Simulation summary

Ru(11-20)/1L HfS2 was studied in r2SCAN+rVV10 with HSE06 band edges (remark: the sheet didn't stay whole; this method failed a lab check: a barrier's change between two contacts, against spectra), where its electron injection barrier equals 0.588 eV and its hole injection barrier equals 1.46 eV.
Gd on Si(110) was studied in r2SCAN with HSE06 band edges (remark: 4f levels left out), where its electron injection barrier equals 0.401 eV and its hole injection barrier equals 0.718 eV. When Gd on Si is measured, the Schottky barrier for electrons is 0.37 eV (n-type Si, contact is silicide formed by reaction of the metal).